Crystal, System, Functional, Remark, Result
amorphous oxide of In and Zn in the atomic ratio 2:1, "O atom (bonded to 3 In and 1 Zn; 2.45 Å from the defect) at two interstitial H from a split H2 (charge 0; as one H on metal and a hydroxyl; the metals nearest to either H are Zn at 1.8 Å, In at 2.0 Å, Zn at 2.5 Å, In at 2.6 Å and In at 2.6 Å)", DFT (r2SCAN), such values missed their lab check; a learned potential made the glass, ¹⁷O quadrupolar coupling constant C_Q 2.46 MHz; asymmetry ηQ of the quadrupole coupling tensor 0.34
amorphous In-Ga oxide (In:Ga = 1:1), "O atom (bonded to 2 In and 2 Ga at 1.88 to 2.26 Å), defect-free, quenched sample 8", HSE06 on r2SCAN geometries, such values missed their lab check; a learned potential made the glass, ¹⁷O quadrupolar coupling constant C_Q 2.29 MHz
"In-Ga-Zn oxide (amorphous, 3:1:1 metal atomic ratio)", "O atom (bonded to 2 In and 2 Zn; 3.53 Å from the defect) at interstitial H (charge -1; as H on metal; nearest metals In at 1.7 Å, Ga at 2.4 Å, Ga at 2.9 Å, In at 2.9 Å and In at 3.2 Å)", DFT (r2SCAN), such values missed their lab check; a learned potential made the glass; usually not the lowest form at this charge, ¹⁷O quadrupolar coupling constant C_Q 3.40 MHz; asymmetry ηQ of the quadrupole coupling tensor 0.27
"In-Ga-Zn oxide (amorphous, 1:1:2 metal atomic ratio)", "O atom (bonded to 2 Ga and 1 Zn; 3.69 Å from the defect) at interstitial H (charge +1; as a hydroxyl; nearest metals Ga at 2.5 Å, Zn at 2.6 Å, Ga at 2.7 Å, In at 2.7 Å and In at 2.8 Å)", HSE06 on r2SCAN geometries, such values missed their lab check; a learned potential made the glass; includes a lasting rearrangement of the glass, ¹⁷O quadrupolar coupling constant C_Q 4.66 MHz
"In-Ga-Zn oxide (amorphous, 5:1:3 metal atomic ratio)", "O atom (bonded to 4 In at 2.18 to 2.30 Å), defect-free, quenched sample 5", DFT (r2SCAN), such values missed their lab check; a learned potential made the glass, ¹⁷O quadrupolar coupling constant C_Q 1.39 MHz; asymmetry ηQ of the quadrupole coupling tensor 0.39
amorphous In-Zn oxide (In:Zn = 1:5), "O atom (bonded to 1 In and 2 Zn; to 4 Zn without the defect; 1.76 Å from the defect) at an O vacancy (charge +2; the missing O was bonded to 2 In and 2 Zn; nearest metals In at 2.2 Å, Zn at 2.2 Å, In at 2.4 Å, Zn at 2.5 Å and Zn at 3.2 Å)", DFT (r2SCAN), "such values missed their lab check; a learned potential made the glass; the structure isn't a minimum in HSE06; the sign means little, as η is near 1", ¹⁷O quadrupolar coupling constant C_Q 3.11 MHz; asymmetry ηQ of the quadrupole coupling tensor 0.90
amorphous In-Ga-Zn oxide (In:Ga:Zn = 2:1:3), "O atom (bonded to 2 In, 1 Ga and 1 Zn at 1.87 to 2.21 Å), defect-free, quenched sample 3", DFT (r2SCAN), "such values missed their lab check; a learned potential made the glass; the sign means little, as η is near 1", ¹⁷O quadrupolar coupling constant C_Q 1.70 MHz; asymmetry ηQ of the quadrupole coupling tensor 0.93
amorphous Ga₂O₃, "O atom (bonded to 3 Ga; 2.58 Å from the defect) at an O vacancy (charge +2; the missing O was bonded to 3 Ga; nearest metals Ga at 2.2 Å, Ga at 2.5 Å, Ga at 2.5 Å, Ga at 3.0 Å and Ga at 3.6 Å)", LAK on r2SCAN geometries, such values missed their lab check; a learned potential made the glass, ¹⁷O quadrupolar coupling constant C_Q 5.49 MHz